DFT results

## Ga5OsU (space group P4/mmm, tetragonal)
r2SCAN results
formation energy: -0.37 eV/atom

## MnLi2SiS4 (space group Pna2_1, orthorhombic)
r2SCAN results
formation energy: -1.21 eV/atom

## Sc3P2Te (space group P6_3/mmc, hexagonal)
r2SCAN results
formation energy: -1.66 eV/atom

## C7H5ON (space group P-1, triclinic)
r²SCAN+rVV10 results
formation energy: -0.08 eV/atom

## NiMn2Ge2 (space group Pmc2_1, orthorhombic)
r2SCAN results
formation energy: -0.12 eV/atom

## Re2RbO4F7 (space group P2/c, monoclinic)
r²SCAN+rVV10 results
formation energy: -2.37 eV/atom

## Nb3Ra2FrO10 (space group P4/mmm, tetragonal)
r2SCAN results
formation energy: -2.97 eV/atom

## ordered Zr0.5Ti1.5Ge (space group I4mm, tetragonal)
r2SCAN results
formation energy: -0.72 eV/atom

## Ir3MnCa2Ge4 (space group P-4m2, tetragonal)
r2SCAN results
formation energy: -0.61 eV/atom

## Hg3CaF8 (space group Pm-3m, cubic)
r2SCAN results
formation energy: -2.27 eV/atom

## Ga2Zn15Mg2 (space group R-3m, rhombohedral)
r2SCAN results
formation energy: -0.02 eV/atom

## NaGeO(AsO4) (space group C2/c)
r2SCAN results
formation energy: -1.71 eV/atom

## Ti2ZrH4 (space group Fd-3m, cubic)
r2SCAN results
formation energy: -0.53 eV/atom

## C8H20AuClN4O2 (space group C2/c, monoclinic)
r²SCAN+rVV10 results
formation energy: -0.28 eV/atom

## SnIn6Te10 (space group C2, monoclinic)
r²SCAN+rVV10 results
formation energy: -0.40 eV/atom

## In2MgSr (space group P4/mmm, tetragonal)
r2SCAN results
formation energy: -0.38 eV/atom

## CaLiRbI4 (space group P2_1/m, monoclinic)
r²SCAN+rVV10 results
formation energy: -1.63 eV/atom

## RbAg2C2O6 (space group P-1, triclinic)
r2SCAN results
formation energy: -1.14 eV/atom

## HNO3 (space group P2_1/c, monoclinic)
r²SCAN+rVV10 results
formation energy: -0.51 eV/atom

## Bi2Sr3LiH (space group Pnma, orthorhombic)
r²SCAN+rVV10 results
formation energy: -1.02 eV/atom

## Tl3Co2PaO6 (space group C2/m)
r²SCAN+U results
formation energy: -1.73 eV/atom

## CrTl4Br7 (space group C2/m, monoclinic)
r²SCAN+U+rVV10 results
formation energy: -0.92 eV/atom

## LiTaO3 (lithium metatantalate) (space group Cmcm, orthorhombic)
r2SCAN results
formation energy: -2.90 eV/atom
measured: LiTaO3 (hexagonal, R3c): formation enthalpy = -1419.2 kJ/mol (298 K)

## Cs4Pd(PO4)2 (space group P-1)
r2SCAN results
formation energy: -2.18 eV/atom